DFT results

r2SCAN+rVV10 run on amorphous TiO2 with 4.1×10¹⁴ OH/cm², reaction O-H* + Ru(EtCp)2 → O-Ru(EtCp)* + EtCpH (Ru(EtCp)2 = bis(ethylcyclopentadienyl)ruthenium) at a full inhibitor layer of trimethoxy(propyl)silane (bound by Si(nPr)(OMe)3 + H* → SiC5H13O2* + CH4O; 2.0 per nm²), less one molecule per cell,, in-plane cell area 1.46 nm² (remark: one patch of a glass that a learned potential made) finished: partial charge of the reacting O atom at the transition state from Bader analysis = -1.12 e, partial charge of the reacting H atom at the transition state from Bader analysis = 0.44 e, partial charge of the reacting Ru atom at the transition state from Bader analysis = 0.80 e, partial charge of the reacting C atom at the transition state from Bader analysis = -0.18 e
r2SCAN+rVV10 run on amorphous SiO2 with a surface OH concentration of 4.1 × 10¹⁴ cm⁻², etch step (*O)3SiF + CH3F(g) → (*O)2SiF2 + *OCH3 (CH3F breaking the Si-O back bond), at the Si atom initially bonded to one F (1.58 Å) and three O (1.60, 1.61, 1.63 Å), 1.63 Å bond cleaved, 1.45 nm² surface cell (remark: one patch of a glass that a learned potential made; one site of one small amorphous model; the reference surface relaxed to a lower form; the surface is metastable, as it has a lower form; charges from the smooth valence density) finished: net atomic charge of the reacting O in the TS from Bader analysis = -1.52 e, net atomic charge of the reacting Si in the TS from Bader analysis = 3.28 e, net atomic charge of the reacting C in the TS from Bader analysis = 0.16 e, net atomic charge of the reacting F in the TS from Bader analysis = -0.76 e